DFT results

Within r2SCAN meta-GGA, an O atom (bonded to 2 In and 1 Ga; 3.45 Å from the defect) at an O vacancy holding two H (charge 0; as two H on metals; the missing O was bonded to 4 In; nearest metals In at 2.1 Å, In at 2.3 Å, In at 2.3 Å, In at 2.5 Å and Zn at 3.5 Å) in low-density a-InGaZnO4 model with ρ = 5.53 g·cm⁻³ (remark: such values missed their lab check; a learned potential made the glass; the structure isn't a minimum in HSE06) is found to have a ¹⁷O quadrupolar coupling constant C_Q of 5.10 MHz and an EFG tensor asymmetry of 0.05.